compound & case & functional & net spin magnetic moment per cell [μ_B] & largest local magnetic moment (spin contribution) [μ_B] \\
\hline
calcite-type scandium borate & zinc at the boron position, substituted fraction x = 1/8 & PBE & 1 & 0.140 \\